Calculated properties

| Crystal | Space group | System | Functional | Remark | Highest zone-center phonon frequency [cm-1] |
|---|---|---|---|---|---|
| TiAu<sub>2</sub>Ga | P4/mmm, No. 123 | - | SevenNet-l3i5 (machine-learned potential) | doubtful: it relaxed to a cell whose proportions differ from the given one's by over 8%; without LO-TO splitting | 255 |
| Fe3PdTe8 | C2/m | - | MACE-MPA-0 (machine-learned potential) | without LO-TO splitting | 186 |
| Cu<sub>7</sub>Ag | Fm-3m, No. 225 | - | PET-OMAD-S (machine-learned potential) | without LO-TO splitting | 270 |
| Ba<sub>2</sub>CdO<sub>3</sub> | Pnma, No. 62 | - | BLYP | without LO-TO splitting | 423 |
| YHf4Ni5 | P4/mmm | - | PET-OMat-S (machine-learned potential) | without LO-TO splitting | 173 |
| CaSc<sub>2</sub>Zn<sub>6</sub> | P6/mmm, No. 191 | - | MACE-MPA-0 (machine-learned potential) | without LO-TO splitting | 190 |
| BaLi<sub>4</sub>Y<sub>4</sub> | I4/mmm, No. 139 | - | SevenNet-0 (machine-learned potential) | without LO-TO splitting | 222 |
| FeNi2Co2Pt4 | Cm | - | PET-OMat-S (machine-learned potential) | without LO-TO splitting | 231 |
| Zr<sub>2</sub>CoSi<sub>2</sub> | Immm, No. 71 | - | PET-OMat-S (machine-learned potential) | without LO-TO splitting | 400 |
| NbIr<sub>4</sub>Al | F-43m, No. 216 | - | HSE06 hybrid DFT | without LO-TO splitting | 292 |
| Nb<sub>4</sub>CrCN<sub>4</sub> | I4mm, No. 107 | - | SevenNet-l3i5 (machine-learned potential) | without LO-TO splitting | 656 |
| Au<sub>2</sub>Cu<sub>3</sub> | C2/m, No. 12 | - | PET-OMAD-S (machine-learned potential) | without LO-TO splitting | 194 |
| Pt<sub>2</sub>Pd<sub>2</sub>Fe<sub>5</sub> | C2/m, No. 12 | - | EAM (force field) | without LO-TO splitting | 247 |
| BaTiAs2 | Cmcm | - | MACE-MPA-0+D3(BJ) (machine-learned potential) | without LO-TO splitting | 289 |
| FeRh<sub>4</sub>ZnIn<sub>2</sub> | P4/mmm, No. 123 | - | DFT (PBEsol) | without LO-TO splitting | 240 |
| Mn<sub>8</sub>Ga | I4/mmm, No. 139 | - | MACE-MPA-0 (machine-learned potential) | without LO-TO splitting | 214 |
| MgCd<sub>3</sub>SSe<sub>3</sub> | P3m1, No. 156 | - | DFT (PBEsol) | without LO-TO splitting | 299 |
| Au7Al3 | C2/m | - | PET-MAD-S 1.6 (machine-learned potential) | without LO-TO splitting | 301 |
| Sn<sub>8</sub>GaN<sub>4</sub> | I4/m, No. 87 | - | MACE-MPA-0 (machine-learned potential) | without LO-TO splitting | 474 |
| Ni<sub>5</sub>Ge<sub>2</sub>Si<sub>3</sub> | P2/m, No. 10 | - | MACE-MPA-0 (machine-learned potential) | without LO-TO splitting | 342 |
| Ti3Ag3Co2 | R-3m | - | SevenNet-l3i5 (machine-learned potential) | without LO-TO splitting | 248 |
| C<sub>4</sub>H<sub>12</sub>Br<sub>4</sub>FeP | F-43m, No. 216 | -1% biaxial strain in the (001) plane | SevenNet-l3i5+D3(BJ) (machine-learned potential) | without LO-TO splitting | 3046 |
| MoFe<sub>5</sub> | P-62m, No. 189 | - | EAM (force field) | without LO-TO splitting | 253 |
| USnS | P4/nmm, No. 129 | - | DFT (PBEsol) | without LO-TO splitting | 265 |
| Nb<sub>2</sub>CoCu | I4/mmm, No. 139 | - | PET-OMat-S (machine-learned potential) | without LO-TO splitting | 239 |
| Pt<sub>2</sub>Ni<sub>3</sub>Pb<sub>4</sub> | P3m1, No. 156 | - | DFT (PBEsol) | without LO-TO splitting | 234 |
| C12H8Br2AuN4 | No. 2 | - | rVV10 | without LO-TO splitting | 3129 |
| Ir<sub>3</sub>Si<sub>4</sub> | R-3m, No. 166 | - | MACE-MPA-0 (machine-learned potential) | without LO-TO splitting | 378 |
| germanium carbide | P6<sub>3</sub>/mmc, No. 194 | - | r2SCAN+rVV10 | without LO-TO splitting | 867 |
| CsAcSe<sub>2</sub> | P6<sub>3</sub>/mmc, No. 194 | - | SevenNet-l3i5 (machine-learned potential) | without LO-TO splitting | 120 |
| MgIn<sub>2</sub>HfO<sub>6</sub> | R-3, No. 148 | - | SevenNet-l3i5 (machine-learned potential) | without LO-TO splitting | 660 |
| TiWPtSi<sub>3</sub> | Amm2, No. 38 | - | PET-OMat-S (machine-learned potential) | without LO-TO splitting | 332 |